## La₂AgO₄ (#139)
r²SCAN results
permittivity at 633 nm (ε1): 2.1
permittivity at 633 nm (ε2): 0.52

## SrPd2Zn2 (I4/mmm)
r²SCAN results
absorption of a small sphere in water (400 to 700 nm): 30 μm²/μm³
absorption of a small sphere in water (700 to 1350 nm): 4.0 μm²/μm³

## VMoFe₂ (#123)
r²SCAN results
log moment slope with log volume: 1.86
hydrostatic bulk modulus: 167 GPa

## ZrGe₂O₆ (#162)
r²SCAN results
hole mass (in the ab plane): 5.0 m_e
hole mass (along c): 1.1 m_e

## Li4SrN2 (I41/amd)
HSE06 results
computed least direct gap: 2.07 eV
computed band gap with spin-orbit coupling: 1.83 eV

## Y₄AsS₃ (#139)
r²SCAN results
colour CIELAB (L*): 66
colour CIELAB (a*): 37
colour CIELAB (b*): 47
colour CIELAB (C*): 60

## Mn6Ni16P7 (Fm-3m)
r²SCAN results
nearest neighbours (Ni–P): 2.21 Å
nearest neighbours (Mn–Ni): 2.56 Å

## FrRbTeF₆ (#143)
HSE06 results
computed least direct gap: 6.22 eV
computed band gap with spin-orbit coupling: 5.90 eV
computed least direct gap with spin-orbit coupling: 6.07 eV